Simulation summary

Crystal  Symmetry  Theory  Result
SrFe(PO4)2  P-1  r2SCAN+U  electron effective mass m_n* (density of states) 8.4 m_0; effective density of states in the conduction band at 300 K 6.1e+20 per cm³; energy separation to the next conduction band of the same spin 0.11 eV; effective mass (holes) 18 m_0; hole density-of-states effective mass 9.3 m_0; 300 K effective density of valence-band states N_V 7.1e+20 per cm³
AgZn2F6  C2/m  r2SCAN  electron effective mass m_n* (density of states) 6.5 m_0; effective density of states in the conduction band at 300 K 4.1e+20 per cm³; energy separation to the next conduction band of the same spin 3.40 eV; effective mass (holes) 2.3 m_0; hole density-of-states effective mass 4.8 m_0; 300 K effective density of valence-band states N_V 2.6e+20 per cm³
Nb2FePdSn2  I-42d  r2SCAN  electron effective mass m_n* (density of states) 1.7 m_0; effective density of states in the conduction band at 300 K 5.6e+19 per cm³; energy difference between the first and second conduction bands 0.00 eV; effective mass (holes) 1.6 m_0; hole density-of-states effective mass 5.8 m_0; 300 K effective density of valence-band states N_V 3.5e+20 per cm³
Sr2GdSbO6  P21/c  r2SCAN  electron effective mass m_n* (density of states) 0.47 m_0; effective density of states in the conduction band at 300 K 8e+18 per cm³; energy separation to the next conduction band of the same spin 0.12 eV; effective mass (holes) 2.6 m_0; hole density-of-states effective mass 5.7 m_0; 300 K effective density of valence-band states N_V 3.4e+20 per cm³